HSEsol predicts that the (100) facet of tetragonal Ga3ZnCa (No. 107) (d_slab = 4.1 Å) has a work function φ of 4.11 eV. DFT-LDA gives a two-dimensional crystal of rhombohedral Sb3Se4 (No. 166) (number of layers: 2) a work function φ of 4.67 eV. rev-vdW-DF2 predicts that trigonal CV2 (No. 164) has a density of states N(E) averaged over approximately EF ± 0.4 eV of 0.640 states/eV per atom. MACE-MPA-0+D3(BJ) (machine-learned potential) gives rhombohedral Tl2SrO2 (No. 166) an enthalpy of formation of -1.64 eV/atom. PET-OMat-S (machine-learned potential) predicts that Y2Co2Ga (P4/mbm) has a GH of 39.29 GPa, a Young's modulus (Voigt–Reuss–Hill average) of 102.4 GPa, an elastic tensor component C11 of 135.9 GPa, an elastic tensor component C12 of 50.39 GPa, an elastic tensor component C13 of 69.51 GPa and an elastic tensor component C33 of 132.7 GPa. HSE06 hybrid DFT predicts that the (11-20) surface of KPbP (P63mc) (4.1 Å film) has a γ_surf of 0.34 J m-2. PBEsol+D3(BJ) gives orthorhombic Al3Ag4 (No. 71) a density of states N(E) averaged over approximately EF ± 0.2 eV of 0.290 states/eV per atom. DFT (PBEsol) gives Nb4NiInC2 (P-6m2) (remark: without LO-TO splitting) a highest phonon wavenumber at q = 0 (without LO–TO splitting) of 640 cm-1. DFT-LDA predicts that the (101) facet of tetragonal VTiAs (No. 129) (d_slab = 9.5 Å) has a work function φ of 3.40 eV. DFT (PBEsol) predicts that a neutral vacancy on the tungsten sublattice (V(W)) (next to 4 Ga and 6 Si) in tetragonal GaW2Si3 (No. 99) (24-atom simulation cell) has a density of states N(E) averaged over approximately EF ± 0.4 eV of 0.399 states/eV per atom. r²SCAN+rVV10 gives manganese on the copper site (Mn(Cu)) in cubic BiCu4Mg (No. 216) (site fraction 1/16) a degree of spin polarisation around EF of -3.54 %, a M_tot per cell of 4.282 Bohr magnetons and a maximum site-projected spin moment of 4.020 Bohr magnetons. DFT (PBEsol) predicts that a neutral vacancy on the oxygen sublattice (V(O)) (next to 4 Cr) in CaTi2O4-type magnesium chromite (42-atom simulation cell) (remark: not the ground state) has a M_tot per cell of 36 Bohr magnetons and a maximum site-projected spin moment of 2.498 Bohr magnetons.